First-principles data

When Be on Si's site in alpha-quartz SiO2 (P3221) (net spin 0 μB at charge 0 and 1 μB at charge -1) is calculated with DFT-r2SCAN (remark: the spin is unsure; this method missed its lab check), the transition level above valence band (0/-1) is 0.99 eV and the transition level below conduction band (0/-1) is 5.62 eV.

When an O atom (bonded to 2 In, 1 Ga and 1 Zn; 2.93 Å from the defect) at interstitial H (charge -1; as a hydroxyl; nearest metals Zn at 2.3 Å, Zn at 2.5 Å, In at 2.6 Å, In at 2.6 Å and Ga at 3.0 Å) in non-crystalline InGaZnO<sub>4</sub> formed by cooling at 3 kelvin per picosecond is calculated with DFT-r2SCAN (remark: not checked against measurements; a learned potential made the glass; it may ionize in a larger cell; metals trap two of the electrons, and in HSE06 such forms are almost never as stable as charge +1; without the cell's charged background, about 0.2 eV higher per unit of positive charge; with the core hole its sign may differ), the initial-state O 1s binding-energy shift (relative to its element's mean in the defect-free film) is 0.74 eV and the initial-state O 1s binding-energy shift (relative to the same atom without the defect) is 0.11 eV.

When the reaction of adsorbed H<sub>2</sub>O with adsorbed Br to give adsorbed HBr and adsorbed OH on Mo(110) pre-covered with 6.2 Br atoms per nm² (supercell area of 1.12 nm²) is calculated with rev-vdW-DF2 (remark: this method missed its lab check on clean surfaces' barriers; the barrier may be too high, as the path starts above the reactants' lowest state; the saddle is mainly another motion than the bond's breaking), the activation barrier from the separately adsorbed reactants is 1.61 eV, the reverse activation barrier from the separately adsorbed products is 0.54 eV and the energy of the transition state less that on the clean surface, both relative to the gas is 0.59 eV.

We ran DFT-PBEsol on the jump of one solute Ti atom into a neighboring Ru vacancy in Ru (P63/mmc) (2.64 Å jump with fractional vector 0.33, 0.67, 0.5) (remark: not checked against measurements) and found that its energy barrier is 0.73 eV.

When the removal of one surface atom as HfCl4(g) on restructured clean m-HfO<sub>2</sub>(001) after adsorption of 5.7 HCl molecules per nm² (1.05 nm² supercell) is calculated with r²SCAN+rVV10 (remark: not checked against measurements; a rebuilt layer, which a real surface needn't reach; an upper bound), the removal energy (at the easiest site found, with any ligands taken from the surface) is 4.52 eV.